Calculated properties

## Rb2H2Te (010) surface in C2/c, No. 15, film thickness 11.8 Å
HSE06 results
geometric slab thickness excluding atomic radii: 10.37 Å
shortest interatomic distance d_min: 0.750 Å

## SrH4N2 in I41/amd, (110) surface, 7.7 Å film
HSE06 results
geometric slab thickness excluding atomic radii: 7.668 Å
shortest interatomic distance d_min: 1.018 Å

## MgH2OCl2 (001) surface in Pnma, No. 62, film thickness 11.3 Å
HSE06 results
geometric slab thickness excluding atomic radii: 11.06 Å
shortest interatomic distance d_min: 0.961 Å

## Sr2NH (10-10) surface in R-3m, No. 166, film thickness 5.4 Å
r²SCAN results
geometric slab thickness excluding atomic radii: 4.896 Å
shortest interatomic distance d_min: 2.275 Å

## HfNH in F-43m, (110) surface, 5.2 Å film
HSE06 results
geometric slab thickness excluding atomic radii: 4.563 Å
shortest interatomic distance d_min: 1.956 Å

## CsH (10-10) surface in P6_3/mmc, No. 194, film thickness 7.4 Å
HSE06 results
geometric slab thickness excluding atomic radii: 5.750 Å
shortest interatomic distance d_min: 3.003 Å

## Ba2OHI in C2/m, (100) surface, 18.2 Å film
HSE06 results
geometric slab thickness excluding atomic radii: 16.34 Å
shortest interatomic distance d_min: 2.436 Å

## Na2ZnPH (010) surface in P2_1/m, No. 11, film thickness 9.9 Å
HSE06 results
geometric slab thickness excluding atomic radii: 8.457 Å
shortest interatomic distance d_min: 1.678 Å